Relaxed structures from a DFT study of an O vacancy near the interface of SiO2 on Si(111)

They can include metastable forms and reference structures, such as a clean host or a free molecule. Learned potentials proposed many of the starting structures, and made any amorphous part.

A periodic cell (H12O169Si364, charge +1, net moment 1 μB), relaxed in HSE06:
545
Lattice="11.5491 13.3358 0 -11.5491 13.3358 0 -0.2515 0.7446 30.4363" pbc="T T T"
Si -2.01 3.623 0.558
Si 7.599 13.543 0.649
Si -2.005 16.949 0.589
Si -0.113 0.281 0.709
Si 0.018 6.911 0.747
Si 3.762 6.93 0.742
Si -5.956 10.337 0.697
Si -1.973 10.26 0.703
Si 1.846 10.276 0.744
Si 5.597 10.338 0.697
Si -3.912 13.529 0.711
Si -0.101 13.605 0.718
Si 0.026 20.238 0.733
Si 3.75 20.263 0.744
Si -1.975 23.589 0.67
Si 1.844 23.613 0.739
Si 1.945 3.449 0.766
Si -7.78 13.718 0.82
Si 3.785 13.728 0.812
Si 1.953 16.785 0.768
Si -5.874 16.932 0.849
Si 5.671 16.935 0.84
Si -3.945 6.863 0.862
Si -3.935 20.191 0.855
Si -3.97 9.174 1.37
Si 7.582 9.169 1.359
Si -3.9 15.797 1.425
Si 7.647 15.8 1.401
Si -0.099 2.506 1.455
Si 1.894 5.724 1.479
Si -1.947 5.807 1.482
Si -7.802 9.15 1.526
Si -0.061 9.142 1.512
Si 3.751 9.15 1.527
Si -9.707 12.516 1.464
Si -5.873 12.523 1.518
Si -1.989 12.463 1.525
Si 1.859 12.518 1.461
Si 5.676 12.523 1.522
Si 9.534 12.47 1.468
Si -0.088 15.832 1.46
Si -1.939 19.141 1.485
Si 1.892 19.055 1.491
Si -0.065 22.473 1.491
Si -5.884 19.151 1.596
Si 5.657 19.153 1.594
Si -7.732 15.837 1.769
Si 3.821 15.839 1.777
Si -0.081 2.492 3.828
Si -1.966 5.802 3.838
Si 1.873 5.775 3.845
Si -3.935 9.159 3.768
Si 7.615 9.157 3.759
Si -9.704 12.495 3.83
Si 1.852 12.496 3.83
Si 9.545 12.478 3.825
Si -3.9 15.805 3.807
Si -0.076 15.823 3.834
Si 7.647 15.806 3.789
Si -1.962 19.137 3.841
Si -0.074 22.476 3.841
Si -7.776 9.148 3.87
Si -0.071 9.141 3.858
Si 3.776 9.149 3.872
Si -5.854 12.495 3.869
Si -1.99 12.474 3.869
Si 5.694 12.496 3.871
Si 1.871 19.109 3.853
Si -5.861 19.156 3.924
Si 5.683 19.155 3.922
Si -7.756 15.822 4.056
Si 3.793 15.823 4.062
Si -3.906 4.695 4.6
Si -0.058 4.697 4.645
Si -2.014 8.039 4.599
Si 1.854 8.012 4.617
Si -5.837 8.057 4.638
Si 5.715 8.058 4.638
Si -7.783 11.38 4.634
Si -3.924 11.362 4.62
Si -0.06 11.368 4.632
Si 3.767 11.379 4.641
Si 7.624 11.362 4.606
Si -1.989 14.703 4.629
Si 9.556 14.701 4.612
Si -3.903 18.033 4.605
Si -0.058 18.029 4.649
Si 1.849 21.349 4.613
Si -2.013 21.375 4.595
Si -0.075 24.707 4.609
Si 3.779 4.721 4.729
Si -9.724 14.7 4.666
Si -5.803 14.699 4.682
Si 1.829 14.697 4.673
Si 5.748 14.702 4.679
Si 3.778 18.057 4.734
Si -3.906 4.704 6.958
Si -0.06 4.703 6.992
Si -5.834 8.05 6.992
Si -2.002 8.037 6.969
Si 1.86 8.023 6.97
Si 5.717 8.052 6.992
Si -7.77 11.376 6.989
Si -3.913 11.359 6.98
Si -0.067 11.368 6.985
Si 3.774 11.375 6.998
Si 7.635 11.361 6.967
Si -9.713 14.696 7.018
Si -5.816 14.696 7.022
Si -1.99 14.702 6.986
Si 1.837 14.694 7.025
Si 5.733 14.697 7.02
Si 9.556 14.702 6.972
Si -3.903 18.041 6.962
Si -0.06 18.036 6.995
Si -2 21.374 6.966
Si 1.856 21.36 6.966
Si -0.073 24.706 6.965
Si 3.784 4.713 7.054
Si 3.783 18.049 7.058
Si -1.99 3.592 7.748
Si 1.85 23.586 7.735
Si -0.087 0.244 7.783
Si 1.853 3.59 7.788
Si -3.918 6.923 7.77
Si -0.068 6.931 7.757
Si 3.79 6.942 7.78
Si 1.849 10.244 7.758
Si -5.84 10.268 7.774
Si -1.986 10.255 7.772
Si 5.709 10.271 7.772
Si -7.765 13.597 7.781
Si -3.9 13.576 7.781
Si -0.085 13.579 7.797
Si 3.786 13.597 7.787
Si 7.649 13.574 7.772
Si -5.816 16.931 7.761
Si -1.989 16.929 7.755
Si 1.853 16.924 7.791
Si 5.732 16.93 7.764
Si -3.916 20.261 7.769
Si -0.069 20.264 7.758
Si 3.786 20.278 7.78
Si -1.989 23.594 7.761
Si -1.989 3.598 10.095
Si 1.858 3.593 10.131
Si -3.917 6.927 10.133
Si -0.055 6.932 10.115
Si 3.792 6.93 10.125
Si 1.843 10.237 10.11
Si -5.833 10.262 10.128
Si -1.98 10.258 10.138
Si 5.713 10.269 10.126
Si -7.763 13.597 10.143
Si -3.907 13.577 10.13
Si 7.64 13.575 10.12
Si 11.46 13.579 10.137
Si -5.807 16.931 10.103
Si -1.986 16.934 10.101
Si 1.858 16.927 10.134
Si 5.74 16.93 10.105
Si -3.914 20.265 10.133
Si -0.055 20.265 10.118
Si 3.788 20.265 10.125
Si -1.982 23.601 10.123
Si 1.855 23.582 10.082
Si -0.087 13.577 10.151
Si 3.785 13.598 10.15
Si -0.08 2.48 10.878
Si -1.976 5.823 10.88
Si 1.871 5.817 10.908
Si -7.769 9.154 10.878
Si -3.902 9.156 10.914
Si 3.781 9.153 10.882
Si -9.7 12.458 10.872
Si -5.834 12.477 10.923
Si 1.85 12.454 10.884
Si 5.715 12.483 10.928
Si -7.738 15.847 10.873
Si -3.891 15.805 10.887
Si -0.078 15.816 10.886
Si 3.81 15.849 10.883
Si 7.657 15.799 10.881
Si -5.841 19.139 10.907
Si 1.87 19.149 10.913
Si 5.702 19.139 10.909
Si -1.979 19.156 10.889
Si -3.905 22.498 10.902
Si -0.058 22.484 10.906
Si -0.07 9.134 10.952
Si -2.01 12.471 10.961
Si 9.538 12.476 10.953
Si -0.074 2.482 13.216
Si -1.96 5.828 13.226
Si 3.778 9.151 13.221
Si -9.706 12.444 13.215
Si 1.841 12.437 13.227
Si -3.874 15.802 13.235
Si -0.071 15.818 13.226
Si 7.673 15.794 13.226
Si -7.722 15.869 13.214
Si 3.826 15.878 13.226
Si -1.962 19.162 13.239
Si 3.781 22.484 13.217
Si 1.878 5.819 13.267
Si -0.079 9.122 13.332
Si -3.894 9.157 13.273
Si -5.837 12.471 13.282
Si -2.035 12.477 13.331
Si 5.71 12.487 13.29
Si 9.514 12.486 13.322
Si -5.847 19.13 13.267
Si 1.883 19.147 13.274
Si 5.698 19.128 13.267
Si -3.893 22.506 13.258
Si -0.047 22.488 13.267
Si -9.652 14.706 13.82
Si 1.9 14.702 13.829
Si -3.875 4.691 13.928
Si -5.835 8.039 13.947
Si 5.719 8.041 13.938
Si -0.048 4.697 14.011
Si -7.775 11.354 14.019
Si 3.78 11.355 14.025
Si -5.82 14.725 13.984
Si 5.726 14.739 14.008
Si -3.885 18.033 13.971
Si -0.049 18.033 14.026
Si -1.975 21.38 14.04
Si 1.886 21.367 14.045
Si -0.104 24.712 14.049
Si -2.019 8.006 14.132
Si 1.894 8.029 14.073
Si -0.107 11.363 14.065
Si -1.964 14.716 14.101
Si 9.584 14.72 14.107
Si -7.773 18.058 14.144
Si -3.951 11.346 14.17
Si 7.598 11.355 14.161
Si 3.78 18.062 14.177
Si -9.611 14.68 16.1
Si 1.942 14.676 16.108
Si 7.698 17.99 16.241
Si -5.832 8.036 16.264
Si 5.739 8.031 16.259
Si -5.818 14.706 16.319
Si 5.723 14.75 16.346
Si -3.864 18.033 16.312
Si -0.024 4.705 16.355
Si 1.926 8.024 16.438
Si -7.807 11.339 16.365
Si -0.168 11.35 16.42
Si 3.747 11.34 16.371
Si -0.021 18.038 16.376
Si -1.948 21.362 16.403
Si 1.909 21.367 16.401
Si -0.157 24.71 16.405
Si -2.05 7.94 16.526
Si -1.934 14.733 16.487
Si 9.616 14.738 16.497
Si -4.001 11.317 16.584
Si 7.544 11.33 16.572
Si -7.797 18.054 16.578
Si 3.782 18.071 16.62
Si -11.461 13.626 17.047
Si -7.747 13.583 17.017
Si 0.084 13.614 17.041
Si 3.814 13.583 17.021
Si -3.908 20.255 17.001
Si 1.804 3.441 17.132
Si 1.779 10.273 17.104
Si -3.918 13.622 17.146
Si 7.615 13.636 17.137
Si 1.829 16.783 17.134
Si -5.79 16.94 17.061
Si 1.77 23.605 17.088
Si -1.931 3.671 17.234
Si -4.075 6.782 17.159
Si -0.013 6.912 17.166
Si -1.947 17.001 17.225
Si 5.808 16.976 17.15
Si -0.011 20.258 17.16
Si 3.926 7.005 17.299
Si 5.567 10.141 17.262
Si -5.989 10.151 17.269
Si -2.06 10.161 17.299
Si 3.88 20.387 17.306
Si -2.05 23.542 17.28
H -7.785 13.645 18.496
H 3.761 13.628 18.5
O -10.963 13.787 18.621
O 0.55 13.791 18.621
O 1.523 3 18.714
O -4.607 6.454 18.71
O 1.654 10.325 18.736
O 1.536 16.332 18.711
O 1.633 23.631 18.717
O -4.102 13.847 18.771
O 7.41 13.836 18.759
O -5.622 17.062 18.768
O 6.145 17.209 18.757
O -1.813 3.898 18.872
O 4.334 7.29 18.919
O 5.252 9.791 18.87
O -6.309 9.86 18.882
O -2.04 9.974 18.946
O -1.932 17.227 18.884
O 4.158 20.783 18.908
O -2.041 23.337 18.928
Si 0.158 6.81 19.495
Si -10.351 14.974 19.534
Si 1.203 14.968 19.519
Si 0.143 20.157 19.499
Si 6.574 18.499 19.648
Si 4.582 8.649 19.828
H 1.204 5.845 19.906
Si -7.007 8.736 19.853
H 1.163 19.164 19.9
O -1.303 6.264 20.027
Si -5.258 17.998 19.952
O 0.58 8.285 20.078
Si 1.627 9.528 20.13
O 7.913 11.685 20.147
Si 8.014 13.293 20.134
O -1.325 19.587 20.053
O 0.579 21.618 20.099
Si 1.604 22.89 20.141
Si -2.02 4.808 20.208
O -3.584 11.684 20.155
Si -3.523 13.288 20.154
O 2.531 14.419 20.249
Si -2.139 18.196 20.155
O -3.795 18.49 20.199
O 9.556 13.73 20.265
O -2.011 13.786 20.349
O -9.003 14.476 20.274
O 3.146 9.062 20.431
Si -2.643 10.389 20.384
Si -2.675 23.74 20.359
O -3.612 4.88 20.467
O 3.132 22.52 20.507
O 0.106 1.89 20.688
O 0.111 15.26 20.669
O 5.321 18.712 20.663
O -6.435 18.245 20.957
O -3.574 22.572 21.012
O 5.553 8.408 21.12
O -6.012 8.522 21.136
O -3.544 9.249 21.077
O 1.177 10.594 21.248
O 1.099 23.975 21.213
O -4.379 13.896 21.348
O -1.447 10.717 21.395
O 7.231 13.932 21.357
Si -0.878 14.215 21.404
Si 10.611 14.205 21.384
O -1.514 24.058 21.413
O -1.376 4.164 21.525
O 4.757 14.735 21.521
O -1.846 17.467 21.546
O -6.795 14.82 21.565
Si 3.163 14.813 21.673
Si -8.399 14.858 21.712
O -0.093 12.889 21.871
O -0.168 26.234 21.93
Si 6.731 9.088 22.033
Si -0.072 11.277 21.997
Si -0.135 24.622 22.007
Si -4.826 9.163 22.062
O 2.704 16.314 22.075
O -8.862 16.356 22.144
Si 5.189 18.844 22.271
Si -5.535 14.238 22.378
Si 6.03 14.221 22.356
O 1.363 7.005 22.626
O -5.214 10.625 22.634
O -1.479 15.093 22.634
O 9.903 15.084 22.551
Si -6.487 18.683 22.562
O 1.418 20.305 22.589
O -4.914 6.084 22.674
O 6.281 10.49 22.684
O -4.991 19.248 22.71
Si -1.176 3.281 22.85
O 2.632 13.811 22.835
Si -1.197 16.687 22.813
O 3.95 19.786 22.753
O 3.862 6.372 22.863
O -8.901 13.827 22.858
O 0.363 16.975 22.932
H 0.624 7.496 22.986
H 0.686 20.777 22.985
O 5.109 17.432 23.051
O 5.617 12.904 23.152
O -5.977 12.979 23.242
O 0.355 3.199 23.276
O -4.358 21.58 23.349
O -4.44 8.389 23.45
O 6.527 15.299 23.431
O -4.948 15.356 23.373
Si 1.886 16.791 23.392
Si 1.909 3.37 23.534
O 0.021 10.853 23.537
O -6.577 17.381 23.487
O -0.005 24.166 23.536
Si 2.551 19.726 23.593
Si 2.43 6.377 23.663
Si 6.027 11.546 23.877
Si -5.511 11.587 23.889
O 2.174 4.848 24.047
Si -4.527 6.876 24.01
O 2.372 18.182 23.983
Si -4.496 20.115 23.988
O -1.905 3.967 24.099
Si 5.944 16.603 24.152
O -1.825 17.236 24.181
Si -5.537 16.479 24.346
Si -9.263 14.074 24.429
Si 2.184 14.092 24.373
O -3.137 6.294 24.626
O 0.691 13.57 24.635
O 2.115 15.694 24.558
O -3.102 19.547 24.59
O -10.78 13.641 24.703
O -9.147 15.667 24.67
O -6.737 11.073 24.793
O 4.779 11.145 24.807
O 7.189 17.367 24.812
O -4.241 11.824 24.878
O 7.311 11.757 24.853
H -1.754 13.141 24.918
H 9.876 13.119 24.862
O -4.289 17.299 24.91
Si 0.716 23.921 24.949
O 2.292 24.236 24.926
Si 0.702 10.615 24.97
O 2.272 10.951 24.995
O -5.718 19.932 25.049
O 2.382 20.48 25.025
Si -2.932 4.728 25.058
O 2.333 7.139 25.083
Si -2.866 18.013 25.112
O 5.796 19.951 25.055
O 0.587 9.05 25.299
O 3.245 13.347 25.343
O 0.595 22.358 25.283
O -8.229 13.259 25.357
O 4.942 16.232 25.362
Si -8.013 11.671 25.581
Si 3.515 11.766 25.597
Si -0.484 13.077 25.637
O -6.368 15.908 25.59
Si -0.432 26.412 25.633
O -0.06 11.555 26.036
O 0.008 24.892 26.025
Si 1.431 7.963 26.139
Si 1.469 21.272 26.098
Si 7.528 11.988 26.446
Si -4.061 12.024 26.48
O -2.464 4.63 26.602
Si -5.823 19.6 26.64
Si 5.721 19.613 26.642
O -2.399 17.97 26.651
O 7.522 13.552 26.834
O 8.925 11.299 26.891
O -2.656 11.365 26.946
O -4.136 13.586 26.886
Si 5.065 16.606 26.931
O 0.288 7.167 26.978
O -0.569 13.985 26.954
O 10.945 13.954 26.964
O -5.815 18.036 27.015
O 5.785 18.053 27.04
O 0.332 20.473 26.955
Si -6.429 16.54 27.081
O 4.369 6.85 27.244
O -4.53 7.047 27.17
O 2.432 8.601 27.235
O -7.817 11.44 27.172
O 3.759 11.554 27.185
O -4.496 20.311 27.172
O 2.455 21.925 27.203
O -5.228 11.26 27.255
O 6.352 11.282 27.264
O 4.35 20.145 27.269
O 3.626 16.668 27.63
O 5.907 15.463 27.683
O -7.916 16.62 27.654
O -0.627 3.141 27.8
O -0.965 9.405 27.796
O -3.012 15.72 27.805
O 8.469 15.753 27.829
O -0.933 22.707 27.785
Si -2.135 3.707 27.895
O -9.997 15.101 27.928
O -0.574 16.481 27.865
Si -2.089 17.024 27.934
Si 3.755 8.111 28.026
O -6.684 9.234 28.044
O 4.848 9.285 27.996
Si -6.564 10.838 28.011
Si 4.996 10.887 28.001
Si 7.288 14.691 27.955
O 1.591 15.084 27.959
O -5.574 15.559 28.021
Si 3.746 21.417 28.035
Si -0.045 1.651 28.053
O -2.116 7.079 28.124
Si -0.686 7.824 28.098
Si -2.279 10.307 28.109
Si -4.213 14.698 28.056
Si -0.006 14.978 28.077
O -2.077 20.382 28.11
Si -0.644 21.126 28.079
Si -2.257 23.601 28.076
O -3.495 22.559 28.207
Si -3.613 7.659 28.309
O -3.517 9.268 28.251
Si -3.577 20.952 28.298
Si -8.887 15.942 28.737
Si 2.698 15.965 28.734
O -2.319 4.435 29.334
O 7.278 14.079 29.447
O -2.327 17.744 29.364
O -0.461 1.082 29.503
O -0.016 7.66 29.548
O 3.427 7.686 29.534
O -2.099 11.106 29.495
O -6.496 11.359 29.527
O 5.063 11.367 29.53
O -4.11 14.029 29.513
O -0.444 14.381 29.51
O 0.012 20.963 29.537
O 3.376 21.009 29.539
O -2.105 24.412 29.459
O 1.964 3.79 29.611
O 1.984 17.135 29.615
O -4.303 7.257 29.693
H 1.606 10.984 29.689
O -8.079 14.875 29.653
O 3.533 14.917 29.652
O -4.271 20.574 29.687
H 1.612 24.328 29.684
H -6.283 17.705 29.806
H 5.253 17.696 29.798
